Computed values

CdCl4Ni (C2/m), under uniaxial strain of -2.4% in the [010] direction / LDA / maximum atom-resolved spin moment: 1.372 μ_B / E_strained − E_unstrained: 2.713 meV/atom / uniaxial normal stress (compression negative): -1.846 GPa
LiCuPbN2 (P-4m2), at 12 GPa / GGA-PBEsol / relative volume change: -9.210 %
IrPdSi2 (Pmc21) / GGA-PBE / heat of formation: -0.65 eV atom⁻¹
NaRbSe (Cmcm) / MACE-MPA-0 (machine-learned potential) (remark: without LO-TO splitting) / highest optical phonon frequency at Γ: 249 cm^-1
Mg2O6SiSn (R3) / PBE+U / cell volume per atom: 10.3 Å³ per atom
MnFeTe2, sheet, +2% uniaxial strain in its plane, at right angles to a shortest lattice vector, other dimensions held / GGA-PBE / magnetic moment per atom: 0.94 μB per atom
B2NP (P-6m2) / rev-vdW-DF2 / reciprocal of the direction-averaged inverse hole effective mass: 0.123 m_e / Hill shear modulus: 45.39 GPa / Young's modulus (Voigt–Reuss–Hill average): 117.1 GPa / elastic constant C11: 439.1 GPa / elastic constant C12: 228.1 GPa
4H-silicon carbide / revPBE / computed bandgap energy: 2.22 eV [experiment: band gap = 3.26 eV (4H, indirect)]